First-principles data

* loss of H⁺ from the neutral complex [NbOCl2(OH)(H2O)2] to give [NbOCl2(OH)2(H2O)]⁻ in water: r²SCAN-D4/SMD//B3LYP-D4 with 12 explicit outer waters (remark: the same calculation in ωB97M-V/SMD missed its lab check; the method's mean absolute error on like measurements is 2.6 log units) acidity constant pK_a at 25 °C 1.9
* β-Si3N4(0001) with 6.0 OH and 6.0 NH per nm², reaction O-H* + HfCl4 → O-HfCl3* + HCl, 1.50 nm² cell: HSE06-D3(BJ)//r²SCAN+rVV10 (remark: not checked against measurements; the slab has a lower form) reaction energy before product desorption, relative to the separated reactants -0.22 eV, overall reaction energy, separated reactants to separated products 0.17 eV, ΔE_rxn (separated reactants → separated products, surface annealed) -0.26 eV, by-product desorption energy 0.40 eV
* SiH2I adsorbed on the Mo-precovered (19.4 nm⁻²), Si-terminated (112) surface of tetragonal MoSi2, 1.24 nm² cell: r²SCAN+rVV10//rev-vdW-DF2 (remark: the same calculation in rev-vdW-DF2 missed its lab check on clean surfaces; the surface itself rearranges; an adsorbed state may be short-lived) formation energy taking SiH4(g), HI(g) and H2(g) as reference states -3.97 eV, adsorption energy penalty vs. the clean surface (positive = weaker binding) -2.15 eV
* a-Ga-Zn-O (cation ratio Ga:Zn = 1:2), Zn atom (neighbours O at 1.87, 1.96, 2.02 and 2.05 Å; nearest metal Zn at 2.76 Å; 4.53 Å from the defect) at an O vacancy (charge +1; the missing O was bonded to 1 Ga and 3 Zn; nearest metals Zn at 1.6 Å, Zn at 1.9 Å, Zn at 2.2 Å, Ga at 3.2 Å and Zn at 3.2 Å): LAK on r²SCAN geometries (remark: a learned potential made the glass; this form is never the stable one in HSE06) s-orbital spin population in the atom's PAW sphere 0.005 electrons, n_p↑ − n_p↓ within the atomic PAW sphere 0.003 electrons, local d spin magnetization in the PAW sphere 0.001 electrons
* one Zn atom on free-standing monolayer 1H-TaS2 with one S vacancy in the upper face, at the transition state for passing through: rev-vdW-DF2 z coordinate relative to the sheet's mid-plane -0.11 Å, Q_B(Zn) 0.06 e, Hirshfeld-partitioned spin magnetization on Zn 0.00 Bohr magnetons, total magnetic moment 0 Bohr magnetons, d_min(Zn–S) 2.23 Å, d_min(Zn–Ta) 2.43 Å
* Ag(100) surface carrying 9.0 adsorbed bromine atoms per nm², with no termination before adsorption, 1.33 nm² cell: r²SCAN+rVV10 (remark: a rebuilt layer, which a real surface needn't reach; from a provisional projection) mean ICOHP in the starting surface of the silver–silver back bonds that remain intact, surface Ag subsequently bonded to 2 added Br -0.64 eV, mean ICOHP of the intact Ag–Ag back bonds after modification, for surface Ag bonded to 2 added Br -0.58 eV
* the reaction Co(CH2CHCH2)(CO)* → Co(CO)* + CH2CHCH2* on Al/Co-terminated CoAl(110): harmonic transition-state theory on optB88-vdW//rev-vdW-DF2 (remark: the same calculation in rev-vdW-DF2 missed its lab check on barriers; a structure isn't fully relaxed) log10(k_f/s⁻¹) at 200 °C 6.1, log10(k_f/s⁻¹) at 300 °C 7.5, log10(k_f/s⁻¹) at 400 °C 8.5, log10 of the site-normalized backward rate constant in s⁻¹ at unit coverages, 300 °C 7.1
* bare Ru(0001) surface, bis(ethylcyclopentadienyl)ruthenium adsorbed on a full inhibitor layer of N,N-dimethylaniline (bound by PhNMe2 → C8H10N* + ½ H2; 1.9 per nm²), less one molecule per cell,, 1.57 nm² cell, gas at 10 Pa: transition-state theory on optB88-vdW//r²SCAN+rVV10 (remark: not checked against measurements; with estimated vibrations) lg θ_eq for molecular adsorption at 250 °C, with no reactions considered -4.4